{"compound": "YMoB4", "space_group": "Pbam, No. 55", "system": "at 600 kelvin", "method": "r2SCAN", "κ_lat [W/(m K)]": 17, "phonon thermal conductivity of the isotopically pure crystal [W/(m K)]": 18, "lattice thermal conductivity κ_L for 100 nm grains [W/(m K)]": 9.3, "lattice heat diffusivity [mm²/s]": 4.9, "isochoric heat capacity per unit volume [MJ/(m³ K)]": 3.45, "heat-capacity-weighted anharmonic linewidth (% of frequency)": 1.0}
{"compound": "CrVO4-type titanium(III) phosphate", "system": "at 300 kelvin", "method": "r²SCAN+U", "κ_lat [W/(m K)]": 18, "phonon thermal conductivity of the isotopically pure crystal [W/(m K)]": 18, "lattice thermal conductivity κ_L for 100 nm grains [W/(m K)]": 11, "lattice heat diffusivity [mm²/s]": 7.6, "isochoric heat capacity per unit volume [MJ/(m³ K)]": 2.36, "heat-capacity-weighted anharmonic linewidth (% of frequency)": 1.0}
{"compound": "alumina", "space_group": "C2/m, No. 12", "system": "conduction-band electrons", "method": "r²SCAN with spin–orbit coupling", "peak τ-scaled power factor σS²/τ at 300 K [×10¹⁰ W/(m K² s)]": 2.7, "peak τ-scaled power factor σS²/τ at 600 K [×10¹⁰ W/(m K² s)]": 7.6, "peak τ-scaled power factor σS²/τ at 900 K [×10¹⁰ W/(m K² s)]": 14}
{"compound": "LaMg2Ni", "space_group": "Cmcm", "method": "r2SCAN", "energy below which phonons contribute half of the electrical resistivity at 77 K [meV]": 8.6}
{"compound": "PbZr3O4F6", "space_group": "Fm-3m", "system": "electrons", "method": "HSE06 with spin–orbit coupling", "peak τ-scaled power factor σS²/τ at 300 K [×10¹⁰ W/(m K² s)]": 15, "peak τ-scaled power factor σS²/τ at 600 K [×10¹⁰ W/(m K² s)]": 22, "peak τ-scaled power factor σS²/τ at 900 K [×10¹⁰ W/(m K² s)]": 23}
{"compound": "Zr2RuPdSb2", "space_group": "I-42d, No. 122", "system": "at 300 kelvin", "method": "r2SCAN", "phonon thermal conductivity in the a direction inside one 100 nm grain [W/(m K)]": 8.0, "single-grain lattice thermal conductivity κ_l (b axis, 100 nm grain) [W/(m K)]": 8.0, "single-grain lattice thermal conductivity κ_l (c axis, 100 nm grain) [W/(m K)]": 7.5}
{"compound": "C10H24BrN2NaO5", "space_group": "C2, No. 5", "method": "r²SCAN+rVV10 and r²SCAN", "remark": "signs depend on the cell's orientation", "piezoelectric polarisation per unit strain, e34 [C m⁻²]": 0.12, "piezoelectric polarisation per unit strain, e36 [C m⁻²]": 0.12}
{"compound": "PbTe2", "space_group": "Pa-3, No. 205", "system": "at 300 kelvin", "method": "r²SCAN+rVV10", "third- to second-order force ratio F_3/F_2 in percent at classical thermal displacements": 28, "% of heat-carrying phonon scattering from 4ph processes": 17, "percentage contribution of tunneling to thermal conductivity": 37}